Simulation summary

Formula, Space group, Functional, K0 [GPa]
rhombohedral In7P4As3, R3m, GGA-PBEsol, 61
tetragonal BaInSiF, P4/nmm, PET-MAD-S 1.6 (machine-learned potential), 43
orthorhombic PtRh, Pmmn, r2SCAN meta-GGA, 277
monoclinic Ag2Zn2TeO6, C2/m, MACE-MPA-0+D3(BJ) (machine-learned potential), 61
cubic Cs3SeO4F, P-43m, PBEsol+D4, 27
orthorhombic Ba3PbSbSe2Br, Immm, PET-OMAD-S (machine-learned potential), 34
monoclinic ZnCuIr4Sn4, C2/m, SevenNet-l3i5 (machine-learned potential), 135
InGaP2O8, C2, GGA-PBEsol, 14